Compound & Method & Remark & Log10 of an upper bound on the high-pressure rate constant in s⁻¹ (200 °C) \\
\hline
gas-phase reaction W(tBu)Cl5 → WCl5 + tBu & a collision-limit estimate on r2SCAN-D4//PBE0-D3(BJ) & not checked against measurements; spin-orbit coupling is treated only roughly; at the collision or kT/h limit & 13.0 \\